{"formula": "GeSi5", "sg": "No. 10", "case": "at p = 1 GPa", "xc": "GFN1-xTB (tight binding)", "volume [Å³/atom]": 22.1}
{"formula": "TaW2", "sg": "No. 69", "case": "+2.4% isotropic strain within the (001) plane", "xc": "DFT (PBE)", "density of states within about 0.2 eV of the Fermi level [states/eV per atom]": 0.483, "mean Fermi velocity [10⁵ m/s]": 7.103, "energy relative to the unstrained cell [meV/atom]": 22.06, "mean in-plane stress, positive in tension [GPa]": 8.351}